First-principles data

crystal; space group; method; formation energy [eV/atom]
CsAs₃O₆; C2/c; DFT-HSE06; -1.4
Cs3LaIrO6; R-3c; DFT-PBEsol; -1.7
Ba₁₀LaMoSn₄P₁₂; P1; r²SCAN+rVV10; -1.0
Sc2AsSe; R-3m; DFT-r2SCAN; -1.8
K2HgCdF6; P21/c; r²SCAN+rVV10; -2.5
MgMo₆S₈; P1; DFT-r2SCAN; -0.9
ZnGaPS; Pmn2₁; DFT-r2SCAN; -0.7
CeTbSe₃; R3c; DFT-r2SCAN; -2.2